First-principles data

[GGA-PBEsol] α-cristobalite SiO2(101) with 4.9 single silanols per nm², band of the Si-O stretch of O bonded to Mo and Si (mixed with the symmetric Mo-O stretch of O bonded to Mo; Mo-O stretch of O bonded to Mo and Si; one mode per cell) at the reacting site after the step O-SiMe3* + MoO2Cl2 → O-MoO2Cl* + SiMe3Cl (earlier: SiMe3(NMe2) binds at O-H and loses NMe2 as HNMe2), 1.6 nm² cell (remark: not checked against measurements; the product may have lower forms): absolute IR intensity A per cell (E-field perpendicular to the surface) = 250 km/mol